MgB₂C₆ (space group F222) was studied in the RPA on formation and cohesion (on r²SCAN's orbitals), where its cohesive energy E_coh from ACFDT-RPA equals 6.19 eV/atom and its RPA formation energy equals -0.06 eV/atom.
SrMn₂P₂ (strontium manganese phosphide) (space group P3̄m1) was studied in the RPA on formation and cohesion (on r²SCAN's orbitals), where its cohesive energy E_coh from ACFDT-RPA equals 3.55 eV/atom.
Within the RPA on formation and cohesion (on r²SCAN's orbitals), B₂AsP (space group I4̄2d) is found to have a cohesive energy E_coh from ACFDT-RPA of 4.67 eV/atom.
intermetallic CoCuGa₃ (space group P3m1) was studied in the RPA on formation and cohesion (on r²SCAN's orbitals), where its cohesive energy E_coh from ACFDT-RPA equals 3.36 eV/atom.
YZrNi₂Si₂ (yttrium zirconium nickel silicide) (space group P6̄m2) was studied in the RPA on formation and cohesion (on r²SCAN's orbitals), where its cohesive energy E_coh from ACFDT-RPA equals 5.44 eV/atom.
Within the RPA on formation and cohesion (on r²SCAN's orbitals), SrMnO4 (space group I41/a) is found to have a cohesive energy E_coh from ACFDT-RPA of 4.35 eV/atom.
Within the RPA on formation and cohesion (on r²SCAN's orbitals), boron subarsenide (B₆As) (space group Cmcm) is found to have a cohesive energy E_coh from ACFDT-RPA of 5.40 eV/atom.
SrAl₂SiO₃N₂ (space group P2₁2₁2₁) was studied in the RPA on formation and cohesion (on r²SCAN's orbitals), where its cohesive energy E_coh from ACFDT-RPA equals 5.82 eV/atom and its RPA formation energy equals -2.56 eV/atom.